Computed values

crystal	case	theory	remark	Ru 3d5/2 core-level shift with respect to the substrate line [eV]
clean RuAl(110)	surface Ru atom (bonded to 6 Al and 4 Ru, and to N of the adsorbate; 0.2 Å above the adsorbate-free surface's top heavy atom) beside reacted N2O (split into N2 (on Ru) and O (on Al and Ru)), adsorbed at an areal density of 1.00/nm²	RPBE ΔSCF on r2SCAN+rVV10 geometries	its lab check passed, but had no case like this; other products may be lower	0.44